First-principles data

1. gas-phase ligand exchange Hf(N(CH3)2)3Cp + AlCl3 → Hf(N(CH3)2)3Cl + AlCpCl2: PBE0-D3(BJ)//ωB97X-D3(BJ) (remark: not checked against measurements; the saddle lies below the separated products) activation enthalpy at 298 K relative to the separated reactants on the singlet surface -65.7 kJ mol⁻¹
2. gas-phase abstraction pathway from Ta(CH3)3Cl2 + CH3 to Ta(CH2)(CH3)2Cl2 + CH4: PBE0-D3(BJ)//ωB97X-D3(BJ) (remark: the same calculation in ωB97M-V missed its lab check on activation energies) activation enthalpy at 298 K relative to the separated reactants on the doublet surface 23.6 kJ mol⁻¹
3. the gas-phase protolysis SiCl(CH3)3 + CH3CH2OH → Si(CH3)3(OCH2CH3) + HCl: CCSD(T)//ωB97X-D3(BJ) (remark: the same calculation in ωB97M-V missed its lab check on activation energies) activation enthalpy at 298 K relative to the separated reactants on the singlet surface 91.2 kJ mol⁻¹
4. the gas-phase ligand exchange CuI + SiCl4 → CuCl + SiCl3I: CCSD(T)//ωB97X-D3(BJ) (remark: not checked against measurements; the saddle lies below the separated products; its basis overbinds saddles with such heavy atoms, so the barrier is probably too low) activation enthalpy at 298 K relative to the separated reactants on the singlet surface 29.6 kJ mol⁻¹
5. gas-phase formation of SiCl(CH3)(NH2)2 and CH4 from SiCl(CH3)2(NH2) and NH3 by protonolysis: CCSD(T)//ωB97X-D3(BJ) (remark: the same calculation in ωB97M-V missed its lab check on activation energies) activation enthalpy at 298 K relative to the separated reactants on the singlet surface 177.3 kJ mol⁻¹
6. homogeneous gas-phase abstraction Al(CH3CH(CH3)O)(CH3)2 + O ⟶ Al(CH3CH(CH2)O)(CH3)2 + OH: PW6B95-D3(BJ)//ωB97X-D3(BJ) (remark: the same calculation in ωB97M-V missed its lab check on activation energies; the saddle lies below the separated products) enthalpy barrier at 298 K with respect to the free reactants on the triplet potential energy surface -145.9 kJ mol⁻¹
7. gas-phase abstraction Mo((CH3)3CN)2Cl2 + OH → Mo(CH3C(CH2)(CH3)N)((CH3)3CN)Cl2 + H2O: PBE0-D3(BJ)//ωB97X-D3(BJ) (remark: the same calculation in ωB97M-V missed its lab check on activation energies) activation enthalpy at 298 K relative to the separated reactants on the doublet surface -22.6 kJ mol⁻¹
8. gas-phase formation of SiH2INHC(CH3)3 and HI from SiH2I2 and (CH3)3CNH2 by protonolysis: PBE0-D3(BJ)//ωB97X-D3(BJ) (remark: the same calculation in ωB97M-V missed its lab check on activation energies; the saddle lies below the separated products) activation enthalpy at 298 K relative to the separated reactants on the singlet surface -10.6 kJ mol⁻¹